Simulation summary

Q: What does a collision-limit estimate on ωB97M-V//PBE0-D3(BJ) give for the gas-phase reaction SnH3(SMe) → SnH3 + SMe (remark: not checked against measurements)?
A: The maximum possible log10 k∞ at 200 °C, k∞ in s⁻¹ is -13.4, the maximum possible log10 k∞ at 300 °C, k∞ in s⁻¹ is -8.0 and the maximum possible log10 k∞ at 400 °C, k∞ in s⁻¹ is -4.2.

Task: estimate the r²SCAN+rVV10 result for the reaction Si-O + H2 → Si-H + H-O of one molecule with one Si-O bond in silicon oxycarbide (amorphous, 9 at% C, 0 at% H, model formula Si$_{42}$C$_{10}$O$_{64}$) (single typical site: bond length 1.61 Å, Si under attack with 4 O neighbors, departing O with 2 Si neighbors and a bond angle of 129°) (remark: this method missed its lab check on reaction energies; the glass is a bond-switching model; the attacked bond doesn't fully break).
Answer: product-state energy with the free molecule plus empty glass as the zero of energy (negative = more stable) 1.47 eV

Q: What does optB88-vdW//rev-vdW-DF2 give for AlCl adsorbed on the Mo(110) surface (remark: the same calculation in rev-vdW-DF2 missed its lab check on binding energies; some starts fell apart, so it may be short-lived)?
A: The harmonic free energy of adsorption at 10 Pa and 200 °C is -1.50 eV, the harmonic free energy of adsorption at 10 Pa and 300 °C is -1.27 eV and the harmonic free energy of adsorption at 10 Pa and 400 °C is -1.05 eV.

Task: estimate the PBE0-D3(BJ)//ωB97X-D3(BJ) result for the gas-phase dissociative electron attachment e⁻ + Zr(MeCp)2Me → Zr(MeCp)Me⁻ + MeCp (remark: not checked against measurements; a ground state's spin is unsure).
Answer: thermochemical threshold at 0 K 4.06 eV

Q: What does harmonic transition-state theory on optB88-vdW//rev-vdW-DF2 give for the dissociation of Mo(OH)Cl$_{2}$* into MoCl$_{2}$* and OH* on Mo/N-terminated β-Mo$_{2}$N(001) (remark: the same calculation in rev-vdW-DF2 missed its lab check on barriers)?
A: The log10 k$_{f}$(200 °C) in s⁻¹ is 6.8, the log10 k$_{f}$(300 °C) in s⁻¹ is 7.9, the log10 k$_{f}$(400 °C) in s⁻¹ is 8.7 and the log₁₀(k_−1/s⁻¹), reverse step, per site with θ = 1 for each reacting adsorbate, T = 300 °C is 9.7.

Q: What does optB88-vdW//r²SCAN+rVV10 give for the reaction HfCl4 → HfCl3* + Cl* on a-InGaZnO$_{4}$ (6.9 OH/nm²) (1.16 nm² periodic slab model) (remark: r2SCAN+rVV10 missed its lab check on barriers; a lower path may exist; an unconfirmed saddle; one patch of a glass that a learned potential made; other bonds change too; the slab has a lower form)?
A: The transition-state energy relative to the separated reactants is -1.70 eV.

Task: estimate the DFT-PBEsol result for V$_\text{Ir}$-mediated Ge$_\text{Ir}$ diffusion in fcc iridium (path: the lowest for long-range travel) (remark: this method missed its lab check).
Answer: activation energy for migration under hydrostatic strain, volume change -1.5% 2.394 eV, activation energy for migration under hydrostatic strain, volume change +1.5% 2.212 eV, minimum hopping barrier among orientations at ε$_{biaxial}$ = -2% in the (111) plane 2.342 eV, minimum hopping barrier among orientations at ε$_{biaxial}$ = +2% in the (111) plane 1.993 eV, minimum hopping barrier among orientations at ε = -1% under uniaxial stress σ ∥ [100] 2.276 eV and minimum hopping barrier among orientations at ε = +1% under uniaxial stress σ ∥ [100] 2.184 eV

Task: estimate the r²SCAN-D4/SMD//B3LYP-D4 with no outer waters and a literature proton hydration energy result for [Cu(NH$_{3}$)$_{3}$(H$_{2}$O)$_{2}$]²⁺ = [Cu(NH$_{3}$)$_{3}$(OH)]⁺ + H$_{2}$O + H⁺ (aqueous) (remark: the same calculation in ωB97M-V/SMD missed its lab check; the method's mean absolute error on like measurements is 4.0 log units).
Answer: pKa value at 25 °C 7.5

Q: What does ωB97M-V/C-PCM//B3LYP-D4 give for the aqueous cleavage of the Si-Ge bond of Si(OSiH3)(GeH3)2-GeH3 (a cluster model of SiGe under its native oxide) by OH⁻ (3 further explicit waters, etchant at 1 mol/L, associative path) (remark: this method missed its lab check; rough, as its top isn't a saddle; ωB97M-V's barriers for Ge and SiGe are far above those from measured etch rates)?
A: The Gibbs energy of activation at 25 °C taken as the largest increase from the reactants or any preceding minimum is 44.8 kJ/mol and the log10(k$_{Eyring}$/s⁻¹) per bond at 25 °C with 1 mol/L etchant is 4.9.

Task: estimate the DFT-HSE06 result for interstitial oxygen near the interface between amorphous Al$_{2}$O$_{3}$ and the underlying amorphous InGa$_{3}$Zn$_{2}$O$_{8}$ (6.4 Å into the amorphous InGa3Zn2O8 from interface 2, bonded to 1 O at charge +2, bonded to 1 Ga + 2 In + 1 Zn at charge -2, Fermi level at the VBM of amorphous InGa3Zn2O8, against O2 molecules) (remark: one site in one model; not checked against measurements).
Answer: defect formation energy in charge state +2 -1.17 eV and defect formation energy in charge state +1 -0.23 eV

Task: estimate the transition-state theory on optB88-vdW//r²SCAN+rVV10 result for bis(ethylbenzene)molybdenum adsorbed on a full inhibitor layer of bis(dimethylamino)dimethylsilane (bound by SiMe2(NMe2)2 → SiC4H12N* + C2H6N*; 1.1 per nm²), less one molecule per cell, on bare (100) face of TiN (in-plane cell area 1.78 nm², pressure of the gas 10 Pa) (remark: not checked against measurements; a structure isn't fully relaxed; with estimated vibrations).
Answer: log10 θ$_{eq}$ of the intact molecule at 250 °C, neglecting reactions -4.7

Task: estimate the HISS result for the C$_\text{Si}$–Zn$_\text{Si}$ pair in diamond cubic silicon (total magnetization (μB): 2 for q = 0, 1 for q = -1) (remark: the spin is unsure; this method missed its lab check).
Answer: ε(0/-) − E$_{v}$ 0.51 eV and E$_{c}$ − ε(0/-) 0.92 eV

Task: estimate the HSE06-D3(BJ)//r²SCAN+rVV10 result for the reaction O-H* + SiH(NMe2)3 → O-SiH(NMe2)2* + HNMe2 (SiH(NMe2)3 = tris(dimethylamino)silane) on a-SiO$_{2}$ (4.1 OH/nm²) (1.45 nm² periodic slab model) (remark: not checked against measurements; one patch of a glass that a learned potential made; the slab has a lower form).
Answer: final-state energy with products adsorbed, relative to reactants at infinite separation -1.28 eV, ΔE, separated reactants → separated products -1.04 eV and gaseous product desorption energy 0.24 eV

Task: estimate the DFT (LDA) result for substitutional Mn on the Al site at the Σ5(310)[001] symmetric tilt grain boundary of CsCl-type NiAl (3.86 solutes per nm² of boundary).
Answer: μ(Mn solute) 3.54 μ_B

Q: What does HSE06 (relaxed in HSE06) give for the N dopant at the O site of amorphous In-Zn-O with cation ratio In:Zn = 2:1 (O site, original bond lengths 1.98 Å (Zn) and 2.12, 2.12, 2.59 Å (In)) (remark: a learned potential made the glass; not checked against measurements, and a related check on crystals missed; one site in one model)?
A: The reaction energy for filling the oxygen vacancy with ½N$_{2}$ (charge state 0 → -1, Fermi level at the CBM, negative if favorable) is -0.01 eV and the reaction energy for filling the oxygen vacancy with ½N$_{2}$ (charge state +2 → -1, Fermi level at the CBM, negative if favorable) is 1.51 eV.

Task: estimate the transition-state theory with Eckart tunneling on ωB97M-V//ωB97X-D3(BJ) result for the gas-phase abstraction MoH2Cp2 + CH3 → MoHCp2 + CH4 (remark: not checked against measurements).
Answer: base-10 logarithm of the limiting high-pressure rate constant k$_{∞}$ in cm³ molecule⁻¹ s⁻¹ at 100 °C -13.2, base-10 logarithm of the limiting high-pressure rate constant k$_{∞}$ in cm³ molecule⁻¹ s⁻¹ at 200 °C -13.0, base-10 logarithm of the limiting high-pressure rate constant k$_{∞}$ in cm³ molecule⁻¹ s⁻¹ at 300 °C -12.8 and base-10 logarithm of the limiting high-pressure rate constant k$_{∞}$ in cm³ molecule⁻¹ s⁻¹ at 400 °C -12.6

Q: What does r²SCAN+rVV10 give for the reaction Al* + F* + SiCl4(g) → AlCl* + SiFCl3(g) at the added Al atom (originally bonded to 5 F) on alpha-AlF$_{3}$ (01$\bar{1}$2) slab with one surplus AlF$_{3}$ formula unit on the surface (in-plane supercell area: 1.92 nm2) (remark: not checked against measurements)?
A: The energy change on ligand uptake is -0.23 eV.

Q: What does HSE06 on r²SCAN geometries (VASP) give for Bi on Ge's site at the coherent twin boundary on (111) in Ge (space group Fd-3m) (charge 0, with its carrier, as in a heavily doped crystal, relative to its site in the bulk) (remark: not checked against measurements; the cell has little or no gap)?
A: The E$_{site}$ at d = 1.2 Å from the fault center (hexagonal layer) is -0.069 eV and the site energy ΔE in a cubic (ABC) stacking environment, 2.1 Å from the central plane of the planar defect is -0.060 eV.

Task: estimate the ωB97M-V//r²SCAN+rVV10 result for the reaction N-H* + HfCp2Me2 → N-Hf(C5H5)2Me* + CH4 (HfCp2Me2 = bis(cyclopentadienyl)dimethylhafnium) on non-crystalline Si$_{3}$N$_{4}$ with 4.3 surface NH$_{2}$ and 4.3 surface NH per square nanometer (1.16 nm² periodic slab model) (remark: r2SCAN+rVV10 missed its lab check on barriers; its edge-sharing tetrahedra may be unusually reactive; one patch of a glass that a learned potential made; the slab has a lower form).
Answer: surface reaction barrier starting from the adsorbed state 1.11 eV and transition-state energy relative to the separated reactants 0.13 eV

Q: What does HSE06 on r²SCAN+rVV10 geometries give for GaN (wurtzite, compensated vacancies, cation sites 2.08% vacant, N sites 2.08% vacant) (homogeneous ferroelectric switching via the layered hexagonal (h-BN-like) state, Ga$_{47}$N$_{47}$ supercell, zero external stress)?
A: The calculated band gap (at the transition state) is 1.81 eV.

Q: What does DFT (LDA) give for polar orthorhombic (Pca21) ZrO$_{2}$ with N on 3.12% of the anion sites and compensating vacancies on 1.56% of the O sites ((111) thin film biaxially strained by -2%, Zr$_{32}$O$_{61}$N$_{2}$ simulation cell) (remark: not checked against measurements)?
A: The mean static dielectric constant at fixed strain is 24.6, the static relative permittivity ε$_{r}$ along the film normal at constant strain is 25.3, the ε$_{∞}$ (mean) is 5.59, the static dielectric constant for E ∥ a (long axis), clamped cell is 20.6, the static relative permittivity ε$_{r}$ along the b axis at constant strain is 24.9 and the static relative permittivity ε$_{r}$ along the polar c-axis at constant strain is 28.4.

Task: estimate the harmonic transition-state theory on RPBE//rev-vdW-DF2 result for the reaction CH2NH2* → CHNH2* + H* on Co/Si-terminated CoSi(100) (remark: the barrier may be too low, as DFT didn't follow the whole path).
Answer: log10 k$_{f}$(200 °C) in s⁻¹ 4.7, log10 k$_{f}$(300 °C) in s⁻¹ 6.4, log10 k$_{f}$(400 °C) in s⁻¹ 7.6 and log₁₀(k_−1/s⁻¹), reverse step, per site with θ = 1 for each reacting adsorbate, T = 300 °C 8.7

Q: What does r²SCAN molecular dynamics give for a recoiling N atom in hexagonal aluminum nitride (space group P6$_{3}$mc, hexagonal) (wurtzite lattice, 4 Al nearest neighbours, simulation cell of 192 atoms at 0 K, initial velocity at roughly 3° to [11$\bar{2}$0] and 38° to the direction towards a bonded neighbour, along a line passing 0.2 Å from the N atom 3.1 Å in front, a single 20.6 eV recoil event)?
A: The displacement of the primary knock-on atom from its lattice site at 2.7 fs is 0.45 Å, the displacement of the primary knock-on atom from its lattice site at 3.41 fs is 0.56 Å, the displacement of the primary knock-on atom from its lattice site at 5.75 fs is 0.88 Å, the displacement of the primary knock-on atom from its lattice site at 8.47 fs is 1.19 Å, the displacement of the primary knock-on atom from its lattice site at 12.34 fs is 1.58 Å and the displacement of the primary knock-on atom from its lattice site at 18.09 fs is 2.10 Å.

Task: estimate the BEEF-vdW on rescaled rev-vdW-DF2 geometries result for W in place of one Co atom 0.2 Å below the Al/Co-terminated CoAl(110) surface (remark: the same calculation in rev-vdW-DF2 missed its lab check on pure metals).
Answer: substitution energy ΔE$_{sub}$ (W source: solid W, Co sink: bulk ferromagnetic Co) 2.22 eV and energy change on moving the impurity to this site from an equivalent site 4.1 Å below the surface -0.75 eV